Computed values

Q: What does r2SCAN+rVV10 give for Rb3Ba2NpTe6 (space group C2/m)?
A: The zz component of the Ba electric-field-gradient tensor in its principal axis system is 2.51 ×10²¹ V/m², the electric field gradient asymmetry η at the barium nucleus is 0.30, the magnitude of the Ba quadrupole coupling constant is 14.3 MHz and the highest NQR transition frequency for Ba is 7.28 MHz.

Task: estimate the DFT-r2SCAN result for HfZr2Pd2Cu2As4 (space group Pm, No. 6).
Answer: DOS(EF) 0.38 per eV per atom

Task: estimate the DFT-r2SCAN result for Cu14Sc14O37 (space group P1, No. 1).
Answer: volume per atom 12 Å³ per atom

Q: What does DFT-HSE06 give for Ce5ON4 (space group Immm, No. 71)?
A: The highest Ce on-site moment magnitude within atom-centered spheres is 0.91 Bohr magnetons.